Computed values

## orthorhombic Pt10GaAlP2 (Pmmm), +3% uniaxial strain along [100]
PBEsol results
cell volume per atom: 14.9 Å^3/atom